Simulation summary

RuIrGeSi (P4mm, No. 99), (110) face, 8.2 Å thin film
functional: AM05
remark: doubtful: it includes the strain energy of another functional's geometry
surface energy σ: 1.44 J m-2

Ba2ZrSnO6 (barium zirconium tin oxide) (P4/mmm, No. 123), neutral vacancy on the Ba sublattice (V_Ba), supercell size: 30 atoms
functional: r2SCAN+D3(BJ)
largest local spin magnetic moment μ_spin: 0.158 μ_B

Pb3CdSeSTe2 (P1, No. 1)
functional: DFT-r2SCAN
directionally averaged hole effective mass (harmonic mean): 0.343 m₀
mixing enthalpy with respect to R-3m Pb3CdSe2Te2 and R-3m Pb3CdS2Te2: 1.825 meV per atom

K, (0001) film, about 8 Å thick, with Na for the outermost K
functional: DFT-PBE
density of states N(E) averaged over approximately E_F ± 0.2 eV: 0.811 states/eV per atom

CuAg2TaS2Te2 (Cmm2, No. 35)
functional: DFT (LDA)
volume: 25.2 Å^3/atom

zincblende CdO
functional: HSE03
calculated bandgap: 0.78 eV
observed: CdO (Fm-3m): optical gap 2.29 eV (polycrystal, direct, Burstein-shifted, electron concentration 0.9 to 1.6e20 cm-3, photocurrent quantum yield spectra)

MgNi2AgGe2 (magnesium nickel silver germanide) (Pmn21, No. 31)
functional: PET-OMat-S (machine-learned potential)
incompressibility: 102 GPa

NbMoS2Se2 (P-6m2, No. 187), neutral vacancy on the Se sublattice (V_Se), 24-atom supercell, elemental reference states
functional: PBE+D3(BJ)
E_f: 3.13 eV

CaCdF4 (P4/mmm)
functional: DFT-PBE
average electronic part of the relative permittivity: 2.532
static refractive index n(0) averaged over directions: 1.591
refractive index difference n_e − n_o: -0.006

Lu2Si2O7 (C2/m), (110) surface, 15.8 Å film
functional: revPBE
ionization potential (IP): 6.34 eV

In2Al3P4As (R3m, No. 160), (11-20) face, 6.0 Å thin film
functional: DFT (LDA)
remark: doubtful: it includes the strain energy of another functional's geometry
surface energy σ: 0.98 J m-2

C40 NbSi2 (P6222), (0001) surface, 6.6 Å film
functional: DFT-PBEsol
density of states N(E) averaged over approximately E_F ± 0.2 eV: 0.889 states/eV per atom

InGaN2 (R3m), (11-20) surface, 6.8 Å film
functional: PW91
ionization potential (IP): 5.28 eV

cubic BaMnO3, neutral native O interstitial (O_i), supercell size: 40 atoms
functional: DFT-r2SCAN
cell spin magnetic moment: 0.000 μ_B
largest local spin magnetic moment μ_spin: 2.366 μ_B

GaTe (gallium telluride) (R3m, No. 160), two-dimensional structure, 2 layers thick
functional: rev-vdW-DF2
mean nearest-neighbor separation: 2.571 angstrom
geometric thickness (center to center of the outermost atoms): 13.41 angstrom
avg. interlayer spacing: 8.405 angstrom

zincblende InSb, (110) face, 7.0 Å thin film
functional: DFT (LDA)
electron affinity χ: 4.56 eV
observed: electron affinity 4.59 eV (single crystal, (110) face, photoelectric threshold minus gap)

MoCoSi (molybdenum cobalt silicide) (F-43m, No. 216), neutral vacancy on the Si sublattice (V_Si), supercell size: 24 atoms
functional: DFT-PBE
remark: doubtful
density of states N(E) averaged over approximately E_F ± 0.4 eV: 0.725 states/eV per atom

BAlN2 (P3m1, No. 156), (11-20) face, 4.3 Å thin film
functional: PBE+D4
electron affinity χ: 3.05 eV

B20 MnSi, (001) face, 4.5 Å thin film
functional: DFT (LDA)
density of states N(E) averaged over approximately E_F ± 0.2 eV: 0.733 states/eV per atom
electron spin polarization in an energy window around E_F: -27.99 %
largest local spin magnetic moment μ_spin: 2.541 μ_B

PtNiSi2 (platinum nickel silicide) (Pmn21, No. 31), (100) face, 3.5 Å thin film
functional: DFT-PBE
mean nearest-neighbor separation: 2.246 angstrom
film thickness (nucleus to nucleus): 1.789 angstrom
shortest interatomic distance: 2.199 angstrom

HfSeTe (P3m1, No. 156), two-dimensional structure, 3 layers thick
functional: PBE+D3(BJ)
energy of cleavage: 0.48 J m-2

CdZnTe2 (cadmium zinc telluride) (I-42d, No. 122), (110) face, 11.1 Å thin film
functional: PBE+D3(BJ)
ionization potential (IP): 5.18 eV

ThCoSi3 (I4mm), neutral Co vacancy, 25-atom cell
functional: r2SCAN+rVV10
density of states N(E) averaged over approximately E_F ± 0.4 eV: 0.372 states/eV per atom

MgSnSSe (R3m, No. 160), (11-20) face, 7.8 Å thin film
functional: HSE06@PBE
electron affinity χ: 3.11 eV